Computed values

Q: What does r²SCAN give for the (010) surface of MgAl2GeN4 (Pmn21)?
A: The surface energy is 1.99 J m⁻².

Task: estimate the r²SCAN result for a (331)-oriented surface of MgCu2-type ErAl₂.
Answer: surface energy 1.49 J m⁻²

Q: What does r²SCAN give for the (111) surface of Ta2NbIr (Fm-3m)?
A: The surface energy is 3.10 J m⁻².

Q: What does r²SCAN give for a (011)-oriented surface of UVC₂ (#62)?
A: The surface energy is 2.66 J m⁻².

Q: What does r²SCAN give for the (310) surface of Hf6Zr3O (Cmc21)?
A: The surface energy is 2.05 J m⁻².

Q: What does r²SCAN give for a (112̄0)-oriented surface of MgAg₃Au₂ (#155)?
A: The surface energy is 0.96 J m⁻².

Q: What does r2SCAN+rVV10 give for a (401̄)-oriented surface of CuC₆O₄N₆H₄ (#12)?
A: The surface energy is 0.22 J m⁻².

Task: estimate the r2SCAN+rVV10 result for a (101̄1)-oriented surface of NaTl (#194).
Answer: surface energy 0.41 J m⁻²

Task: estimate the r²SCAN result for a (131̄)-oriented surface of Cu₂SnSe₂S (#9).
Answer: surface energy 0.35 J m⁻²

Q: What does r²SCAN give for a (110)-oriented surface of Ba₂Ru₃O₁₀ (#12)?
A: The surface energy is 0.80 J m⁻².

Q: What does r2SCAN+rVV10 give for a (511̄)-oriented surface of RhGa₁₅Ge₄Sb₈Te₄ (#8)?
A: The surface energy is 0.72 J m⁻².

Task: estimate the r2SCAN+rVV10 result for a (101)-oriented surface of Hg₂SiTe₄ (#82) (remark: may be polar).
Answer: surface energy 0.42 J m⁻²

Q: What does r²SCAN give for a (001)-oriented surface of Ga₁₅RuSi₁₆O₄₈ (#8)?
A: The surface energy is 1.15 J m⁻².

Q: What does GGA-PBEsol give for the (110) surface of Ta4MoAs4 (I4/m)?
A: The surface energy is 1.12 J m⁻².

Q: What does r²SCAN give for a (111)-oriented surface of MgAgAl (#38)?
A: The surface energy is 0.97 J m⁻².

Task: estimate the r2SCAN+rVV10 result for the (010) surface of Ta2VS6 (Cm).
Answer: surface energy 1.67 J m⁻²